Computed values

We ran DFT-r2SCAN on Ag4SiP8 in I41/a and found that its nearest-neighbour spacing d(P–P) is 2.18 Å, its dNN(Si–P) is 2.26 Å and its dNN(Ag–P) is 2.49 Å.
We ran r²SCAN+rVV10 on K2LiRhBr6 in P-3m1 and found that its dNN(Rh–Br) is 2.50 Å, its dNN(Li–Br) is 2.66 Å and its dNN(K–Br) is 3.45 Å.
When LaRu2In2B in P4/mmm is calculated with DFT-r2SCAN, the dNN(Ru–B) is 2.15 Å, the dNN(Ru–In) is 2.69 Å and the dNN(La–B) is 3.03 Å.
When Y4PSe2 in R-3m is calculated with r²SCAN+rVV10, the dNN(Y–P) is 2.76 Å and the dNN(Y–Se) is 2.90 Å.
When In6Ga5Sn in C2/m is calculated with DFT-r2SCAN, the nearest-neighbour spacing d(Ga–Ga) is 2.68 Å, the dNN(In–Ga) is 2.85 Å and the dNN(In–Sn) is 2.99 Å.
When C13H13F3O3S in Cc is calculated with r²SCAN+rVV10, the dNN(C–H) is 1.08 Å, the dNN(C–O) is 1.22 Å, the nearest-neighbour spacing d(C–C) is 1.34 Å, the dNN(C–F) is 1.34 Å and the dNN(C–S) is 1.71 Å.
When Hf4Zr2In3C3 in C2/c is calculated with DFT-r2SCAN, the dNN(Hf–C) is 2.26 Å, the dNN(Zr–C) is 2.30 Å and the dNN(Hf–In) is 3.15 Å.
We ran r²SCAN+U+rVV10 on Cs2PbFeBr6 in Immm and found that its dNN(Fe–Br) is 2.61 Å, its dNN(Pb–Br) is 2.95 Å and its dNN(Cs–Br) is 3.93 Å.
We ran r²SCAN+U+rVV10 on FrFe2Cl6 in C2 and found that its dNN(Fe–Cl) is 2.17 Å and its dNN(Fr–Cl) is 3.47 Å.
We ran r²SCAN+rVV10 on C10H8N8 in P-1 and found that its dNN(H–N) is 1.02 Å, its dNN(C–H) is 1.08 Å and its dNN(C–N) is 1.33 Å.
We ran DFT-r2SCAN on LiSr8 in I4/mmm and found that its dNN(Li–Sr) is 3.93 Å and its nearest-neighbour spacing d(Sr–Sr) is 4.04 Å.
When Ti2Ni5Pt in Pbam is calculated with DFT-r2SCAN, the dNN(Ti–Ni) is 2.48 Å, the nearest-neighbour spacing d(Ni–Ni) is 2.53 Å and the dNN(Ni–Pt) is 2.58 Å.
When Hf2AuAl3 in R-3m is calculated with DFT-r2SCAN, the dNN(Au–Al) is 2.62 Å and the dNN(Hf–Al) is 3.08 Å.
When Na5LiBr6 in C2/m is calculated with r²SCAN+rVV10, the dNN(Li–Br) is 2.81 Å and the dNN(Na–Br) is 2.91 Å.
We ran DFT-r2SCAN on Ag2Sb in C2/m and found that its dNN(Ag–Sb) is 2.89 Å and its nearest-neighbour spacing d(Ag–Ag) is 2.90 Å.
When Ce8CoS17 in C2/m is calculated with DFT-r2SCAN, the dNN(Co–S) is 2.25 Å and the dNN(Ce–S) is 2.75 Å.
We ran DFT-r2SCAN on LaAg4Al2 in I4/mmm and found that its nearest-neighbour spacing d(Al–Al) is 2.73 Å, its nearest-neighbour spacing d(Ag–Ag) is 2.76 Å and its dNN(La–Ag) is 3.02 Å.
When Rb3TaTe2S2 in Fmm2 is calculated with r²SCAN+rVV10, the dNN(Ta–S) is 2.25 Å, the dNN(Ta–Te) is 2.66 Å and the dNN(Rb–S) is 3.30 Å.
We ran r²SCAN+rVV10 on Cs3Cd2SnCl9 in P-3m1 and found that its dNN(Cd–Cl) is 2.61 Å, its dNN(Sn–Cl) is 2.75 Å and its dNN(Cs–Cl) is 3.74 Å.
When Zr3Ag2 in I4/mmm is calculated with DFT-r2SCAN, the nearest-neighbour spacing d(Ag–Ag) is 2.86 Å, the dNN(Zr–Ag) is 2.94 Å and the nearest-neighbour spacing d(Zr–Zr) is 3.12 Å.
We ran DFT-r2SCAN on Y4SbS2 in Cmcm and found that its dNN(Y–S) is 2.67 Å and its dNN(Y–Sb) is 3.05 Å.
We ran r²SCAN+rVV10 on Rb3Ce2ThTe6 in C2/m and found that its dNN(Th–Te) is 3.16 Å, its dNN(Ce–Te) is 3.24 Å and its dNN(Rb–Te) is 3.61 Å.
When Sc13Ga2 in P-1 is calculated with DFT-r2SCAN, the dNN(Sc–Ga) is 2.78 Å and the nearest-neighbour spacing d(Sc–Sc) is 3.01 Å.
We ran r²SCAN+U on Ca2Mn(BO3)2 in P-1 and found that its dNN(B–O) is 1.36 Å, its dNN(Mn–O) is 2.15 Å and its dNN(Ca–O) is 2.41 Å.